Computed values

When NaBC in P-6m2, No. 187 is calculated with PET-OMAD-S (machine-learned potential), the cell volume per atom is 9 Å3/atom.
When PbSn in R-3m, No. 166 is calculated with LDA, the electronic DOS in a window of about ±0.2 eV centered on the Fermi energy is 0.127 states/eV per atom.
We ran HSE06+D3 on ZrTiSnSe6 in P3m1, No. 156 ([0001] axis strained uniaxially by +1.5%) and found that its unit cell dimension a is 3.715 Å, its cell parameter along the c axis is 19.09 Å, its calculated density is 5.326 g/cc, its mean nearest-neighbor separation is 2.643 Å, its shortest Se–neighbor distance in the first coordination shell is 2.583 Å and its largest Se–ligand distance in the first coordination shell is 2.674 Å.
We ran BEEF-vdW on BeCd3Te2Se2 in Cmm2, No. 35 and found that its calculated Eg is 0.8 eV.
We ran rSCAN on zincblende carborundum ((110) in-plane biaxial strain of +1.5%) and found that its calculated Eg is 1.6 eV. In experiments on unstrained SiC (β (cubic, diamond-type), F-43m), the band gap is 2.2 eV.
We ran GGA-PBEsol on CdPb4SSe4 in I-4m2 (on the lattice of CdHg4SSe4) and found that its electronic DOS in a window of about ±0.2 eV centered on the Fermi energy is 0.172 states/eV per atom.
When ZrRh2Ga in Immm, No. 71 is calculated with PBEsol+DMFT, the long-time d-shell moment in the paramagnet (maximum over sites) is 0.027 μB, the max. d-shell μ_inst is 1.209 μB and the quasiparticle mass renormalization is 1.057.
When ordered Si0.5Sn0.5 in I212121, No. 24 is calculated with HSE (remark: doubtful: it includes the strain energy of another functional's geometry), the E_form is 0.1 eV/atom.
We ran r²SCAN on HfAgGa2 in P4/mmm, No. 123 and found that its E_form is -0.3 eV/atom.
When Ta2WRh in Fm-3m, No. 225 is calculated with RPA@r2SCAN, the E_form is -0.2 eV/atom.
We ran r²SCAN on In3NAs2 in P3m1, No. 156 and found that its unit cell dimension a is 4.051 Å, its cell parameter along the c axis is 20.11 Å, its calculated density is 5.906 g/cc and its mean nearest-neighbor separation is 2.416 Å.
We ran HSE on half-Heusler TiPdGe and found that its calculated Eg is 1.0 eV.